DFT results

According to r2SCAN+U+rVV10, Ti2BiO5 (space group C2/m) has a net moment of 0.0 μB per atom.
At the r²SCAN level, HgNaAs (space group P4/nmm) shows an energy of formation of -0.3 eV per atom.